First-principles data

Formula, Symmetry, Method, Remark, Formation energy per atom [eV per atom]
MoAu2, Immm, WC, doubtful: it includes the strain energy of another functional's geometry, 0.33
CuZrF6, R-3, SevenNet-0 (machine-learned potential), doubtful: it includes the strain energy of another functional's geometry, -2.78
YSiO, "R-3m, rhombohedral", PBEsol, -, -2.27
Au4In, "Imma, orthorhombic", PBEsol, -, -0.09
Ag7Al, "Pmmm, orthorhombic", vdW-DF3-opt2, -, -0.03
NbV2Si6, "C222, orthorhombic", PET-OMat-S (machine-learned potential), -, -0.48
La2CrAlO6, P4/mmm, PBEsol, not the ground state, -3.09
Ba3Ag3AlCd2Ge6, F222, optB88-vdW, doubtful: it includes the strain energy of another functional's geometry, -0.41
Y3Pt2AuIn3, "P-62m, hexagonal", SevenNet-l3i5 (machine-learned potential), -, -0.94
BaLaFeTiO6, "I-4, tetragonal", PBEsol, not the ground state, -2.83
MgMnH6, "P312, trigonal", HSE06, not the ground state; doubtful: it includes the strain energy of another functional's geometry, 0.19
RhNi2Cu2Al5, "P4mm, tetragonal", PET-OMat-S (machine-learned potential), -, -0.55